CsRbK2Cl4 (P2/m), neutral Rb-on-Cs antisite, 32-atom cell, from the pure elements | vdW-DF3-opt2 | E_f: 0.00 eV
Ag₂BiSbF₈ (I4/mmm, No. 139) | rMS-RPBEl | average volume per atom: 15.8 Å^3/atom
ordered MgS₀.₂₅Te₀.₇₅ (Pmn2₁, No. 31) | r²SCAN | theoretical largest energy gap near the Fermi level: 3.084 eV | theoretical E_LUMO − E_HOMO: 3.084 eV
AuAg₃ (Cmcm, No. 63), (001) surface, 4.7 Å film | GGA-PBEsol | density of states N(E) averaged over approximately EF ± 0.2 eV: 0.273 states/eV per atom
CsCuF₃ (P4/mbm, No. 127), (100) surface, 9.7 Å film | HSE | net magnetic moment μ: 0.20 μ_B/atom
Co₂NiPd₁₁Sb₂ (I4/mmm, No. 139) | SOGGA11 | density of states N(E) averaged over approximately EF ± 0.4 eV: 1.137 states/eV per atom | spin polarization near the Fermi level: -51.63 % | largest atomic spin magnetic moment: 2.113 μB
SrPt₄Ge₂ (P4₂/mnm, No. 136), neutral Ge vacancy defect (Vac_Ge), 28-atom cell, from the pure elements | TM (remark: doubtful: it includes the strain energy of another functional's geometry) | E_f: 2.12 eV
NaSr₄B₃N₆ (Im3̄m, No. 229), neutral N vacancy defect (Vac_N), 28-atom cell | GGA-PBEsol | total spin moment per cell: 0.924 μB | largest atomic spin magnetic moment: 0.068 μB
SrMg₄AgZn₂ (R3̄m, No. 166) | HSE | bulk modulus: 34 GPa
ZrGe (Pnma), Sb substituting for Ge, 1 in 16 | HSE | substitutional energy: 1.06 eV
stannite Cu₂ZnGeTe₄, P replacing Ge (P_Ge), 1 in 4 | r²SCAN | theoretical E_LUMO − E_HOMO: 0.000 eV
Li₂ScRhO₄ (P2/m, No. 10) | PBEsol+DMFT | largest persistent d-electron local moment in the paramagnet: 0.020 μB | instantaneous d-shell moment (maximum over sites): 1.053 μB
Ta₃Mn₇FeAl (P3m1, No. 156), neutral Al antisite on the Ta site (Al_Ta) (next to 3 Al, 3 Fe, 9 Mn and 1 Ta), 36-atom cell, from the pure elements | MS0 (remark: doubtful: it includes the strain energy of another functional's geometry) | E_f: 0.44 eV
TaW₂B₄ (Immm, No. 71) | SevenNet-l3i5 (machine-learned potential) (remark: without LO-TO splitting) | highest-frequency Γ mode without LO–TO splitting: 704 cm^-1
Ga₂GeS (I4̄2d, No. 122) | MACE-MPA-0+D3(BJ) (machine-learned potential) | softest optical mode frequency at q = 0 (negative if unstable): 45.44 cm^-1
BaMnCO3F2 (P63/m), neutral Mn vacancy, 48-atom cell | PBE0 | theoretical E_LUMO − E_HOMO: 0.851 eV | total spin moment per cell: 23 μB | largest atomic spin magnetic moment: 4.317 μB